Simulation summary

formula & symmetry & case & theory & remark & result \\
\hline
WCoCu & I4mm & - & PBEsol & - & density of states N(E) averaged over approximately E$_{F}$ ± 0.2 eV 0.675 states/eV per atom; mean carrier speed at the Fermi energy 1.768 10⁵ m/s \\
Hf2WC2N & Imm2 & - & HSE06 & - & density of states N(E) averaged over approximately E$_{F}$ ± 0.2 eV 0.238 states/eV per atom \\
D0a NbNi$_{3}$ & - & -2% [100] uniaxial strain & SG4 & - & density of states N(E) averaged over approximately E$_{F}$ ± 0.2 eV 0.643 states/eV per atom; energy difference ΔE with respect to the unstrained lattice 5.055 meV atom⁻¹; σ (uniaxial, tension positive) -6.400 GPa \\
Sn$_{3}$MgS$_{4}$ & Pm-3m & - & PBEsol & - & density of states N(E) averaged over approximately E$_{F}$ ± 0.2 eV 0.084 states/eV per atom; Hill shear modulus 32.71 GPa; Hill-averaged Young's modulus 83.70 GPa; elastic stiffness coefficient c$_{11}$ 152.2 GPa; elastic stiffness coefficient c$_{12}$ 18.69 GPa; elastic stiffness coefficient c$_{44}$ 19.40 GPa \\
Nb$_{5}$MoSn$_{2}$ & P-4m2 & (001) plane strained biaxially by -2% & SOGGA11 & - & density of states N(E) averaged over approximately E$_{F}$ ± 0.2 eV 0.890 states/eV per atom; energy difference ΔE with respect to the unstrained lattice 14.73 meV atom⁻¹; average of the two in-plane principal stresses (tension taken as positive) -6.353 GPa \\
ZrTaNi$_{2}$Ge$_{4}$ & P4mm & - & LDA & - & density of states N(E) averaged over approximately E$_{F}$ ± 0.2 eV 0.755 states/eV per atom \\
In$_{4}$NAs$_{3}$ & P3m1 & +3% strain along [0001], no Poisson relaxation & LDA & - & density of states N(E) averaged over approximately E$_{F}$ ± 0.2 eV 0.126 states/eV per atom \\
Ti$_{4}$W$_{5}$ & I4/mmm & - & PBEsol & - & density of states N(E) averaged over approximately E$_{F}$ ± 0.2 eV 1.261 states/eV per atom \\
W & Pm-3n & -1% [110] uniaxial strain & PBEsol & doubtful & density of states N(E) averaged over approximately E$_{F}$ ± 0.2 eV 0.364 states/eV per atom \\
CaYPd$_{4}$Si$_{2}$P$_{2}$ & P4mm & +3% [110] uniaxial strain & SCAN & - & density of states N(E) averaged over approximately E$_{F}$ ± 0.2 eV 0.393 states/eV per atom; energy difference ΔE with respect to the unstrained lattice 4.259 meV atom⁻¹; σ (uniaxial, tension positive) 2.542 GPa \\
TiTaSTe$_{3}$ & P3m1 & in the ZrTaSTe$_{3}$ lattice & r²SCAN+D3(BJ) & - & density of states N(E) averaged over approximately E$_{F}$ ± 0.2 eV 0.641 states/eV per atom \\
RhPdP & P4/nmm & - & r²SCAN+rVV10 & - & density of states N(E) averaged over approximately E$_{F}$ ± 0.2 eV 0.161 states/eV per atom \\
Hf$_{2}$IrAl$_{5}$ & C2/m & in the Ti$_{2}$IrAl$_{5}$ lattice & r²SCAN+D3(BJ)-ATM & - & density of states N(E) averaged over approximately E$_{F}$ ± 0.2 eV 0.379 states/eV per atom \\
BiHfMg2O6 & R3 & - & AM05 & doubtful: the average over energy may be far from the value at the Fermi level itself, and can even change the other way & density of states N(E) averaged over approximately E$_{F}$ ± 0.2 eV 0.480 states/eV per atom \\
V$_{2}$NiAl$_{2}$B$_{2}$ & Cmmm & (001) plane strained biaxially by -3% & PBEsol & - & density of states N(E) averaged over approximately E$_{F}$ ± 0.2 eV 0.590 states/eV per atom; energy difference ΔE with respect to the unstrained lattice 23.60 meV atom⁻¹; average of the two in-plane principal stresses (tension taken as positive) -12.21 GPa \\
Ti$_{4}$CrMoNi$_{2}$ & P4/mmm & - & r²SCAN+rVV10 & - & density of states N(E) averaged over approximately E$_{F}$ ± 0.2 eV 0.875 states/eV per atom \\
BaPb & P6$_{3}$/mmc & - & HSE06 & doubtful & density of states N(E) averaged over approximately E$_{F}$ ± 0.2 eV 0.780 states/eV per atom; mean carrier speed at the Fermi energy 6.660 10⁵ m/s \\
MoSi3C4 & Amm2 & at 6 GPa & HSE06 & - & density of states N(E) averaged over approximately E$_{F}$ ± 0.2 eV 0.108 states/eV per atom \\
Sc3SiS2 & Immm & - & HSE06 & - & density of states N(E) averaged over approximately E$_{F}$ ± 0.2 eV 0.234 states/eV per atom \\
AgSO4 & I-4 & - & r2SCAN & doubtful: a missing or small moment may come from starting with too little spin, or none & density of states N(E) averaged over approximately E$_{F}$ ± 0.2 eV 0.611 states/eV per atom \\
Ag5Ni3 & P2/m & - & r2SCAN & - & density of states N(E) averaged over approximately E$_{F}$ ± 0.2 eV 0.682 states/eV per atom; Hill shear modulus 37.27 GPa; Hill-averaged Young's modulus 102.2 GPa; Hill-averaged Poisson ratio 0.371; speed of sound (longitudinal, polycrystalline) 4.236 km/s; speed of sound (shear waves, polycrystal) 1.917 km/s \\
MnFe3 & P4/mmm & - & WC & - & density of states N(E) averaged over approximately E$_{F}$ ± 0.2 eV 1.028 states/eV per atom; mean carrier speed at the Fermi energy 2.507 10⁵ m/s; spin polarization near the Fermi level 42.17 %; maximum site-projected spin moment 2.280 μ_B \\
HfTiVTe$_{6}$ & P3m1 & (0001) plane strained biaxially by +1.6% & r²SCAN+D3(BJ) & - & density of states N(E) averaged over approximately E$_{F}$ ± 0.2 eV 0.521 states/eV per atom; spin polarization near the Fermi level 45.45 %; maximum site-projected spin moment 1.776 μ_B; energy difference ΔE with respect to the unstrained lattice 3.119 meV atom⁻¹; average of the two in-plane principal stresses (tension taken as positive) 1.166 GPa \\
MoNi$_{2}$ & P6/mmm & - & TPSS & - & density of states N(E) averaged over approximately E$_{F}$ ± 0.2 eV 0.879 states/eV per atom; mean carrier speed at the Fermi energy 3.990 10⁵ m/s \\